Simulation summary

HSE06 hybrid DFT run on KBr3 (space group P-1) (remark: without LO-TO splitting) finished: top optical phonon = 175 cm⁻¹
PET-OMat-S (machine-learned potential) run on ordered Mg0.25Hg0.25Zn0.5Te (space group P3m1, trigonal) finished: shear modulus (Hill average) = 15.91 GPa, Young's modulus (Hill average) = 41.76 GPa, elastic constant C11 = 57.87 GPa, elastic constant C12 = 27.69 GPa, elastic constant C13 = 22.89 GPa, elastic constant C33 = 72.16 GPa